formula; symmetry; case; expt.; functional; result
Ca3ZnN2O; No. 123; -; -; revTPSS; volume 15.4 Å³ per atom
33R-SiC; -; +3% biaxial strain in the (0001) plane; unstrained SiC (33R, R3m): band gap 3.0 eV; r2SCAN; calculated band gap 2.17 eV
Pt3TeS5; No. 8; +3% uniaxial strain along [010]; -; r²SCAN+D3(BJ); "longest distance from Pt to its first shell of neighbours 2.630 Å; mean transverse strain -1.549 %"
HHgCl3; P-1; at 3 GPa; -; r²SCAN+D4; volume 21.0 Å³ per atom
Li4OBrI; No. 107; -; -; DD-r²SCANH; calculated smallest direct gap 6.909 eV
CsRbS; No. 194; -; -; PET-OMAD-S (machine-learned potential); "elastic constant C44 18.12 GPa; Poisson's ratio (Hill average) 0.236; longitudinal speed of sound in a polycrystal 2.945 km/s; transverse speed of sound in a polycrystal 1.731 km/s; elastic Debye temperature 176.9 K"
Sr3PbSe4; No. 123; -; -; PBEsol; "elastic constant C13 14.58 GPa; elastic constant C33 111.4 GPa; elastic constant C44 18.05 GPa; Poisson's ratio (Hill average) 0.252; longitudinal speed of sound in a polycrystal 3.911 km/s; transverse speed of sound in a polycrystal 2.252 km/s"
FeNi2CuN; No. 123; -; -; MACE-MPA-0 (machine-learned potential); highest zone-centre vibration of the computed cell 589.2 cm⁻¹